Formula & Case & Theory & Remark & Ti 2p initial-state BE shift from the mean line within the electrode [eV] \\
\hline
amorphous Ta2O5 between TiN(001) electrodes with 5.2 more O per nm² & model's only Ti atom bonded to five N in the electrode in a stack & PBEsol on r2SCAN geometries & atoms' shifts narrowly missed their lab check; one small model of the interface & 0.23 \\